Simulation summary

With transition-state theory on optB88-vdW//r2SCAN+rVV10, we obtain for Mo(CO)6 adsorbed on a full inhibitor layer of HCOOH (bound by HCOOH + OH* → CHO2* + H2O; 4.1 per nm²), less one molecule per cell, on a-SiO₂ slab with 4.1 surface OH per nm² (1.45 nm² periodic slab, gas held at 10 Pa) (remark: not checked against measurements; one patch of a glass that a learned potential made; the slab has a lower form; with estimated vibrations) a log10 of the equilibrium fractional coverage by the intact molecule, ignoring reactions (250 °C) of -3.3.
Calculations on tricarbonyl(cycloheptatriene)molybdenum adsorbed on Ru(0001) (clean surface) (1.01 nm² periodic slab, gas held at 10 Pa) with transition-state theory on r2SCAN+rVV10 (remark: the adsorbed molecule has a nearly broken bond) yield a log10 of the equilibrium fractional coverage by the intact molecule, ignoring reactions (250 °C) of 0.0.
Calculations on Mo(CO)6 adsorbed on a full inhibitor layer of butyltrihydroxysilane (bound by Si(nBu)(OH)3 → SiC4H11O3* + ½ H2; 5.4 per nm²), less one molecule per cell, on W(110) (clean surface) (1.48 nm² periodic slab, gas held at 10 Pa) with transition-state theory on r2SCAN+rVV10 (remark: not checked against measurements; the reference layer relaxed to a lower form; with estimated vibrations) yield a log10 of the equilibrium fractional coverage by the intact molecule, ignoring reactions (250 °C) of -7.6.
With transition-state theory on HSE06-D3(BJ)//r2SCAN+rVV10, we obtain for bis(dimethylamino)dimethylsilane adsorbed on β-Si₃N₄(0001) surface terminated with 6.0 OH nm⁻² and 6.0 NH nm⁻² (1.50 nm² periodic slab, gas held at 10 Pa) (remark: not checked against measurements; the slab has a lower form) a log10 of the equilibrium fractional coverage by the intact molecule, ignoring reactions (250 °C) of -5.0.